First-principles data

BaCa₂O₃ [P3̄m1] by DD-r2SCANH with spin-orbit coupling → calculated electronic band gap 4.97 eV
single-layer GaSe supported on V(110) by r2SCAN+rVV10 (remark: the sheet didn't stay whole) → work per unit area to rigidly separate the interface 3.64 J/m², interface distance d 2.02 angstrom, work function Φ of the contact 5.06 eV, shift of the vacuum level caused by the 2D overlayer -0.194 eV
Cu(111)/ε-GaSe(0001) stack by r2SCAN+rVV10 with HSE06 band edges (remark: this method failed a lab check: a barrier's change between two metals on one substrate) → n-SBH 0.445 eV, p-SBH 1.34 eV [expt.: Cu on GaSe: Schottky barrier for holes 0.68 eV (single crystal, internal photoemission)]
RbCl(100) covered by RbH(110), lattice match 2 by r2SCAN+rVV10 → work per unit area to separate the interface into two free surfaces 0.282 J/m², shortest interfacial contact distance 2.86 angstrom, interface dipole 0.000333 eV
Hg₀.₁₂₅Zn₀.₈₁₂₅Mg₀.₀₆₂₅Te/GaSb heterostructure, pseudomorphic on GaSb(110) by HSE06 + SOC (remark: this method failed a lab check: barrier for electrons) → conduction-band offset (second layer minus the first layer) -0.378 eV
AgMg(110)/LaAlO₃(101̄0) by r2SCAN+rVV10 (remark: this method failed a lab check: a work of adhesion's change between two substrates) → reversible work per unit area to separate the interface into two free surfaces 0.960 J/m², min(W_sep, 2γ_metal) 0.963 J/m², contact angle θ 96.7 degrees
cubic La₂O₃(110) covered by ScN(100) by r2SCAN+rVV10 → work per unit area to separate the interface into two free surfaces 0.922 J/m², shortest interfacial contact distance 2.17 angstrom, interface dipole 1.44 eV
Ti₅Si₃(101̄0)/AlF₃(011̄2) stack by r2SCAN+rVV10 with HSE06 band edges (remark: this method failed a lab check: a barrier's change between two metals on one substrate) → n-SBH 3.25 eV, p-SBH 7.49 eV
UFeAs₂ [P4/nmm] by r²SCAN → ΔE_f -0.69 eV atom⁻¹
film of CaTe(100) on Xe(100) by r2SCAN+rVV10 with HSE06 band edges → valence-band offset (film minus the substrate) 4.08 eV, conduction-band offset (film minus the substrate) -0.867 eV
Pm-3m BaZrO3(110) on P42/mnm TiO2(110), fit 2 by r2SCAN+rVV10 → work per unit area to separate the interface into two free surfaces 0.987 J/m², shortest interfacial contact distance 1.79 angstrom, interface dipole -1.26 eV
CaHI(001) covered by PbSe(100) by r2SCAN+rVV10 → work per unit area to separate the interface into two free surfaces 0.243 J/m², shortest interfacial contact distance 3.68 angstrom, interface dipole 0.0100 eV
Pm-3m TbMg(110) on Fm-3m CaF2(110) by r2SCAN+rVV10 (remark: this method failed a lab check: work of separation) → work per unit area to separate the interface into two free surfaces 1.05 J/m²
Bi₁₂SiO₂₀(100) covered by HfN(100) by r2SCAN+rVV10 → shortest interfacial contact distance 1.96 angstrom
GeSb₂Te₄(0001) covered by Hf₂S(0001) by r2SCAN+rVV10 → shortest interfacial contact distance 2.75 angstrom, interface dipole 0.296 eV
Fm-3m VN(100) on Fm-3m Cs2TeCl6(100) by r2SCAN+rVV10 (remark: this method failed a lab check: work of separation) → work per unit area to separate the interface into two free surfaces 0.227 J/m²
2D heterostructure MoSSe/PdSe₂ by r2SCAN+rVV10 with HSE06 band edges (remark: this method failed a lab check: barrier for holes) → valence-band offset (bottom layer minus the top layer) -0.363 eV
SrZn₂P₂(101̄1) covered by Ag(111), lattice match 4 by r2SCAN+rVV10 → shortest interfacial contact distance 2.59 angstrom, interface dipole 1.35 eV
single-layer antimonene supported on TiS₂ by r2SCAN+rVV10 with HSE06 band edges (remark: this method failed a lab check: a barrier's change between two contacts, against spectra) → n-SBH 1.64 eV, p-SBH -0.169 eV
In₀.₂₅Al₀.₂₅Ga₀.₅As₀.₃₁₂₅P₀.₆₈₇₅/Al₀.₆₈₇₅Ga₀.₃₁₂₅As₀.₄₃₇₅P₀.₅₆₂₅ heterostructure, pseudomorphic on GaAs₀.₅P₀.₅(001) by HSE06 + SOC → conduction-band offset (second layer minus the first layer) -0.191 eV, valence-band offset (first layer minus the second layer) 0.280 eV, calculated band gap of the first layer 1.96 eV, calculated band gap of the second layer 2.05 eV
Ga(010) on N-ended TaN(10−12) (tungsten carbide structure) by r2SCAN+rVV10 → reversible work per unit area to separate the interface into two free surfaces 1.69 J/m², min(W_sep, 2γ_metal) 1.69 J/m², interface spacing 1.47 angstrom
trigonal La₂O₃(011̄1) covered by CoGa(110) by r2SCAN+rVV10 → shortest interfacial contact distance 1.94 angstrom, interface dipole 1.63 eV
2D heterostructure PtSeS/WSSe by r2SCAN+rVV10 with HSE06 band edges (remark: this method failed a lab check: barrier for holes) → valence-band offset (bottom layer minus the top layer) 1.40 eV
cubic ZnS(110) covered by ScNi₂(110) by r2SCAN+rVV10 → shortest interfacial contact distance 2.17 angstrom, interface dipole -0.436 eV
P-3m1 BaMg2As2(0001) on P-3m1 CaZn2P2(0001) by r2SCAN+rVV10 → work per unit area to separate the interface into two free surfaces 0.923 J/m², shortest interfacial contact distance 2.61 angstrom, interface dipole -0.728 eV
P4/nmm AgLaOS(001) on P63/mmc MoSe2(0001) by r2SCAN+rVV10 → work per unit area to separate the interface into two free surfaces 0.748 J/m², shortest interfacial contact distance 2.54 angstrom, interface dipole -0.126 eV
BaS(100) covered by Ti₃Al(101̄0) by r2SCAN+rVV10 → shortest interfacial contact distance 2.47 angstrom, interface dipole 1.41 eV
BeRu on amorphous HfO2 by r²SCAN (remark: a learned potential made the glass) → work function of the separated electrode 4.25 eV, unrelaxed W_ad 3.00 J/m²
Nb2C [P42/mnm] by r²SCAN → mass density 7.67 g/cm3, E_hull (compound itself excluded from the hull) 84 meV atom⁻¹, cohesion energy 7.32 eV atom⁻¹, density of states at the Fermi level 0.48 per eV per atom [expt.: Nb2C (hexagonal, P63/mmc): cohesive energy 8.1 eV per atom (atomization energy from thermochemical data at 298 K); Nb2C (β, hexagonal): density 7.85 g/cm³ (X-ray density)]
BaSnO₃(100) covered by TiN(100) by r2SCAN+rVV10 → shortest interfacial contact distance 2.15 angstrom, interface dipole -0.377 eV
SrRuO₃(010) covered by BaNbO₃(100) by r2SCAN+rVV10 → work per unit area to separate the interface into two free surfaces 3.49 J/m², shortest interfacial contact distance 2.19 angstrom, work function difference (film minus the substrate) -2.31 eV
Mo3Cu on amorphous ZrO2 by r²SCAN (remark: a learned potential made the glass) → work function of the separated electrode 4.14 eV, unrelaxed W_ad 2.34 J/m²